copper cobalt bromide (Cu<sub>2</sub>CoBr<sub>4</sub>) (I-42m) was studied in DFT (PBEsol), where its volume equals 24 Å³ per atom. calcium zinc germanide (CaZn<sub>3</sub>Ge<sub>2</sub>) (C2/m) was studied in r2SCAN meta-GGA, where its volume equals 19 Å³ per atom.